Calculated properties

Fe2Ni (P-3m1) was studied in MACE-MPA-0 (machine-learned potential), where its energy difference ΔE with respect to the Cmme phase equals 51.68 meV/atom.